pyrite-type PbO2 [Pa-3], magnesium substituting for lead, 25% Mg-doped by DFT-r2SCAN -> calculated gap between the highest occupied and lowest unoccupied levels 0.000 eV
Rb2AgNiF6 (110) surface [Fm-3m], 11.9 Å thin film by r²SCAN+rVV10 -> density of states within about 0.2 eV of the Fermi energy 0.131 states/eV per atom, electron spin polarization in an energy window around E_F 100 %, maximum spin magnetic moment on a single atom 1.274 μB
K3YB2O6 [Pnnm], chlorine substituting for oxygen (site 2 of 2), substitution level 1/24 by DFT (LDA) (remark: doubtful) -> total spin moment m_s of the cell 0.017 μB, maximum spin magnetic moment on a single atom 0.002 μB
Sr2Pd3P3 [Immm], calcium substituting for strontium (next to 6 P and 8 Pd), 12.5% Ca-doped by DFT-r2SCAN -> lattice parameter along the a axis 4.187 Å, lattice parameter b 4.230 Å, lattice parameter c 34.29 Å, mean dopant-site bond length (CN = 14) 3.212 Å, relative variation of the volume per atom -0.791 %
CaSeO3 [P21/c] by r²SCAN+D4 -> calculated largest gap near E_F 4.817 eV, calculated gap between the highest occupied and lowest unoccupied levels 4.817 eV
CrNiN2 (110) surface [I-42d], 7.6 Å thin film by SevenNet-l3i5 (machine-learned potential) -> specific surface energy 1.11 J/m2
Ta2V2CN3 (11-20) surface [P3m1], 7.8 Å thin film by HSE12 (remark: doubtful: it includes the strain energy of another functional's geometry) -> specific surface energy 1.30 J/m2
MgMnAu2, (110) slab, ca. 9 Å thick, outermost magnesium exchanged for aluminum by HSE03 -> density of states within about 0.2 eV of the Fermi energy 0.298 states/eV per atom, electron spin polarization in an energy window around E_F -14.40 %, maximum spin magnetic moment on a single atom 4.603 μB
MgPt2 [I4_1/amd], neutral magnesium-on-platinum antisite defect (next to 4 Mg and 8 Pt), periodic cell with 24 atoms by HISS -> density of states within about 0.4 eV of the Fermi energy 0.287 states/eV per atom
TeSe2, polonium substituting for tellurium in a sheet, substitution level 1/12 by HSEsol (remark: doubtful: the cells may differ in a second way, such as a distortion that only some of them made, so their differences needn't come from the stated change) -> ionization potential 5.81 eV
AlTiTaO6 (100) surface [P4_2nm], 4.6 Å thin film by DFT-HSE06 -> calculated energy gap 4.97 eV
ScPbIO6 (11-20) surface [P312], 8.1 Å thin film by mBEEF -> conduction band minimum below the vacuum level 5.30 eV